Simulation summary

Ru–Re pair (neutral atoms, isolated), lowest electronic state found, the interaction energy over the bare nuclei's repulsion
functional: scalar-relativistic r²SCAN
remark: not checked against measurements
interatomic screening function at 0.8 Å separation: 0.0110
interatomic screening function at 0.9 Å separation: 0.00724
interatomic screening function at 1 Å separation: 0.00477

borophosphosilicate glass with three B and two P to 14 Si (modelled as Si28B6P4O75), one He atom, at one cell's lowest site, centred 3.15 Å from the nearest atom of the undisturbed glass, closest contact He to O 3.16 Å, at rest
functional: r²SCAN+rVV10
remark: the glass is a bond-switching model
highest harmonic frequency from the guest-only partial Hessian: 90 cm-1

amorphous HfO2 with 6.7×10¹⁴ OH/cm², reaction AlMe2(OiPr) → AlMe(OiPr)* + Me* (AlMe2(OiPr) = isopropoxodimethylaluminium), 1.19 nm² cell
functional: optB88-vdW//r²SCAN+rVV10
remark: not checked against measurements; one patch of a glass that a learned potential made
reaction energy from the separated reactants to the adsorbed products: -2.12 eV

*RuF3 → *RuF2 + *F over Ru(0001)
functional: r²SCAN+rVV10//rev-vdW-DF2
remark: this method puts whole depositions too far uphill
ΔE_rxn (species adsorbed separately): 0.03 eV

zinc blende AlN doped with 16.7% Sc on the cation sites, stress-free, one quasi-random Al40Sc8N48 cell
functional: GGA-PBEsol
unit-cell parameter a: 4.455 Å

gas-phase ion-pair formation e⁻ + Sn(OH)(OiPr) → Sn(OiPr)⁺ + OH⁻ + e⁻
functional: ωB97M-V//ωB97X-D3(BJ)
remark: not checked against measurements
thermochemical threshold at 0 K: 8.67 eV

monoclinic (P21/c) ZrO2 with Ti on 6.25% of the cation sites, stress-free, one quasi-random Zr30Ti2O64 cell
functional: r²SCAN+rVV10
remark: not checked against measurements
shortest pseudocubic lattice parameter: 5.109 Å
middle pseudocubic lattice parameter: 5.210 Å
long-axis lattice parameter of the pseudocubic cell: 5.283 Å

gaseous SiMe2(iBu), name: isobutyldimethylsilicon
functional: CCSD(T)//ωB97X-D3(BJ)
AEA: 1.02 eV

*SiH2Cl2 → *SiHCl2 + *H over W(110)
functional: optB88-vdW//rev-vdW-DF2
remark: not checked against measurements
ΔE_rxn (species adsorbed separately): -0.24 eV

gas-phase dissociative electron attachment e⁻ + ZrCpF → ZrCp⁻ + F
functional: PBE0-D3(BJ)//ωB97X-D3(BJ)
remark: not checked against measurements
thermochemical threshold at 0 K: 6.09 eV

gas-phase addition of BH3 to WOF4 to form WH(BH2O)F4
functional: ωB97X-D3(BJ)
r(B···H) in the product (cleaved bond): 3.50 Å
Mayer bond order (MBO) of the cleaved B–H bond in the product: 0.00
d(W–H) of the new bond in the product: 1.71 Å
Mayer's bond order for the new tungsten-hydrogen bond in the reaction product: 0.95
d(B–O) of the new bond in the product: 1.36 Å
Mayer's bond order for the new boron-oxygen bond in the reaction product: 0.99

α-cristobalite SiO2(101) terminated by 4.9 non-geminal single silanol groups per nm², reaction O-Si(nPr)Cl2* + H → O-SiCl2* + C3H8 (ligand's removal by a hydrogen atom; following O-H* + Si(nPr)Cl3 → O-Si(nPr)Cl2* + HCl; the grafted Si is bonded to one O of the surface), 1.63 nm² cell
functional: r²SCAN+rVV10
q_B(reacting Si, TS): 2.66 e
q_B(reacting C, TS): -0.48 e
q_B(reacting H, TS): -0.01 e

*MoOF2 → *MoF2 + *O over Mo(321)
functional: optB88-vdW//rev-vdW-DF2
remark: the same calculation in rev-vdW-DF2 missed its lab check
activation energy from the adsorbed reactant: 0.52 eV

gas-phase reaction MoF6 + cyclo[NHSiH2NHSiH2] → Mo(cyclo[NSiH2NHSiH2])F5 + HF, second reactant: a molecular model of a silazane ring of two Si; surface modeled: silicon nitride
functional: r²SCAN-D4//ωB97X-D3(BJ)
remark: not checked against measurements; a structure keeps a stray imaginary mode
enthalpy of reaction at 298 K: 13.1 kJ mol⁻¹

interstitial H in amorphous In-Ga-Zn oxide (In:Ga:Zn = 2:1:3), charge -1, with H bonded to Zn at 1.63 Å, Zn at 1.66 Å, and 2.44 Å from the nearest O
functional: r²SCAN
remark: a learned potential made the glass; this method's wavenumbers just missed their lab check
highest harmonic vibrational frequency of H: 1693 cm-1
Bader charge of H: -0.41 e

amorphous oxide with a metal composition of In:Ga:Zn = 1:1:2, O atom (bonded to 1 In, 1 Ga and 1 Zn; 2.85 Å from the defect) at an O vacancy holding one H (charge +1; as H on metal; the missing O was bonded to 1 In, 1 Ga and 1 Zn; nearest metals Ga at 1.6 Å, In at 2.1 Å, Zn at 2.4 Å, Zn at 3.2 Å and Zn at 3.3 Å)
functional: r²SCAN
remark: such values missed their lab check; a learned potential made the glass
¹⁷O quadrupolar coupling constant C_Q: 5.85 MHz
quadrupole asymmetry parameter η: 0.47

In on Si's site with added H near the interface of HfO2/SiO2 on Si0.75Ge0.25(001) strained to Si, 3.0 Å into the Si0.75Ge0.25 from interface 1, the upper (001) face of Si0.75Ge0.25 against SiO2
functional: r²SCAN
remark: one site in one model; not checked against measurements
passivation reaction energy E_r (products minus reactants) using H2 molecules as the reference, with the Fermi level halfway between the Si0.75Ge0.25 band edges: 0.44 eV

borosilicate glass B-O scission by H2PO4⁻ (aqueous, cluster model B(OH)2-OSi(OH)3), 3 further explicit waters, etchant at 1 mol/L, associative path
functional: r²SCAN-D4/SMD//B3LYP-D4
remark: this method missed its lab check
Gibbs free energy of the reactant complex relative to the separated reactants at 25 °C: -15.1 kJ mol⁻¹
ΔG_TS1 relative to the sum of the isolated reactants (B–O bond making, T = 25 °C): 12.9 kJ mol⁻¹
G_rel of the 1st intermediate (adduct, T = 25 °C, referenced to separated reactants): 2.0 kJ mol⁻¹
relative Gibbs energy of the adduct INT2 (25 °C, separated reactants as zero): 26.1 kJ mol⁻¹
ΔG_PC relative to isolated reactants (T = 25 °C): -3.6 kJ mol⁻¹

Hf-alloyed CaTiO3 perovskite with 3 Hf on the Ti sublattice per 8 formula units, one quasi-random cell, stress-free
functional: DFT-LDA
remark: not checked against measurements
ΔE vs. 0.625 CaTiO3 (perovskite) + 0.375 CaHfO3 (perovskite): 69.4 meV per formula unit

Al–N bond cleavage in Al(OH)2(H2O)-NHAl(OH)2(H2O) (a cluster model of AlN) by H2PO4⁻ in aqueous solution, 3 further explicit waters, etchant at 1 mol/L, an alternative to the lowest path found, a path on which the metal first binds the new group
functional: ωB97M-V/SMD//B3LYP-D4
remark: this method missed its lab check; the metal has fewer neighbors than in many solids, so may react far more easily than its film; the metal may hold too few waters; ωB97M-V's barriers on metals are below measured ones; forms with a further bridge, which can be much lower, were left out
overall free-energy barrier ΔG‡ (25 °C, largest climb from the reactants or any earlier minimum): 44.0 kJ mol⁻¹

wurtzite-type GaN with magnesium substituted on 8.33% and zirconium on 8.33% of the cation sites, (0001) film at +2% biaxial strain, one quasi-random Ga40Mg4Zr4N48 cell
functional: r²SCAN+rVV10
density ρ: 5.629 g/cm^3
effective polar phonon frequency perpendicular to the c axis: 514 cm-1
effective frequency of polar phonons polarised along c: 457 cm-1

gaseous LuBr, name: lutetium monobromide
functional: ωB97X-D3(BJ)
zero point energy (ZPE): 0.015 eV
harmonic frequency: 246 cm-1

RuCp2 adsorbed on bare NiSi(010), in the setting Pnma, whose b is the shortest axis, coverage 0.89 per nm², intact
functional: r²SCAN+rVV10
remark: the thin slab distorts; the surface is metastable, as it has a lower form; at best metastable, as a reacted form is lower in r2SCAN+rVV10
net Bader charge of the adsorbate: 0.05 e
work function shift upon adsorption: -0.96 eV

V_O with 2 added H near the a-SiO2/a-InGaZnO4 interface, 0.8 Å into the amorphous InGaZnO4 from interface 1
functional: r²SCAN
remark: one site in one model; a lower structure may be missing; the passivant doesn't stay bonded at the defect; includes a wider rearrangement of the stack; an unsure charge correction; its depth differs with its charge; not checked against measurements
passivation energy gain relative to 2 free H atoms (positive = bound), for the Fermi level at E_V in a-InGaZnO4: 9.63 eV
total energy gain from adding 2 free H atoms, with the Fermi level in the middle of the gap of amorphous InGaZnO4: 8.12 eV
binding energy of 2 H relative to free atoms (positive = bound), with the Fermi level at the conduction band minimum of amorphous InGaZnO4: 6.61 eV

freestanding Hf0.5Zr0.5O2 membrane with (111) faces and 5 cation layers, derived from the polar oIII polymorph (Pca2_1), polar axis c, Hf and Zr in alternate planes, at -3% biaxial strain, with 1 × (OH⁻ added on the positive face and H⁺ added on the negative face) per 43 Å² cell
functional: r²SCAN+rVV10
remark: not checked against measurements
mean bond length of oxygen with 2 cation neighbours on the positively polarised face: 2.04 Å
average Bader charge of O_2c on the P+ surface: -1.30 e
mean bond length of oxygen with 3 cation neighbours on the positively polarised face: 2.14 Å
average Bader charge of O_3c on the P+ surface: -1.32 e
mean bond length of oxygen with 4 cation neighbours on the positively polarised face: 2.16 Å
average Bader charge of O_4c on the P+ surface: -1.34 e

reaction AlH(NCO)(g) + e⁻ → Al(NCO)⁺(g) + H(g) + 2e⁻
functional: ωB97M-V//ωB97X-D3(BJ)
remark: not checked against measurements
thermochemical threshold at 0 K: 10.61 eV

aluminum nitride, Hf-for-Al substitution (HfAl), charge +1, no free-carrier scattering, 1e20 defects/cm³
functional: r²SCAN + T-matrix and Boltzmann transport
remark: this method missed its lab check on dopants that give free carriers; the defect's scattering is probably a little low
average phonon-defect scattering rate at 2 THz: 9.7 ns⁻¹
average phonon-defect scattering rate at 3 THz: 350 ns⁻¹
average phonon-defect scattering rate at 4 THz: 430 ns⁻¹
average phonon-defect scattering rate at 6 THz: 95 ns⁻¹
average phonon-defect scattering rate at 8 THz: 79 ns⁻¹
average phonon-defect scattering rate at 12 THz: 75 ns⁻¹

Pd–Sn pair (neutral atoms, isolated), lowest electronic state found, classical scattering by the repulsive part of the potential, by centre-of-mass energy
functional: scalar-relativistic r²SCAN
remark: not checked against measurements
diffusion cross section at 100 eV: 5.31 Å²
diffusion cross section at 300 eV: 3.47 Å²
diffusion cross section at 1000 eV: 1.94 Å²
diffusion cross section at 3000 eV: 1.06 Å²

the gas-phase dissociative electron attachment e⁻ + ZrCp(OH) → ZrCp + OH⁻
functional: PBE0-D3(BJ)//ωB97X-D3(BJ)
remark: not checked against measurements; a ground state's spin is unsure
thermochemical threshold at 0 K: 3.87 eV

carbon (space group No. 227), As dopant at an C lattice site, 1/2⟨110⟩{001} Lomer edge dislocation,, Burgers vector 1/2⟨110⟩, line along ⟨110⟩, glide plane (001), core structure: 5/7 ring, one defect per 10.1 Å of line
functional: dielectric-dependent r²SCAN hybrid on r²SCAN geometries
remark: the same calculation in r2SCAN missed its lab check in Si; the crystal between the cell's cores is strongly sheared
binding energy to the dislocation in charge state +1 (positive = attractive): 5.03 eV

reaction SF4Br(g) + e⁻ → SF4⁺(g) + Br(g) + 2e⁻
functional: CCSD(T)//ωB97X-D3(BJ)
remark: not checked against measurements; a species has a lower, rearranged form; the neutral has a lower form
thermochemical threshold at 0 K: 10.91 eV

amorphous oxide with a metal composition of In:Ga:Zn = 2:1:2, O atom (bonded to 4 In and 1 Zn; 3.76 Å from the defect) at an O vacancy holding one H (charge -1; as H on metal; the missing O was bonded to 2 Ga and 1 Zn; nearest metals Zn at 1.7 Å, Ga at 1.8 Å, Ga at 2.6 Å, Zn at 2.9 Å and In at 3.2 Å)
functional: r²SCAN
remark: not checked against measurements; a learned potential made the glass; it may ionize in a larger cell; metals trap two of the electrons, and in HSE06 such forms are almost never as stable as charge +1; includes a lasting rearrangement of the glass; without the cell's charged background, about 0.2 eV higher per unit of positive charge; with the core hole its sign may differ
initial-state O 1s core-level binding energy shift relative to the O average in the defect-free film: -0.08 eV
ΔE_B(O 1s, initial state) with respect to the same site in the defect-free cell: 0.06 eV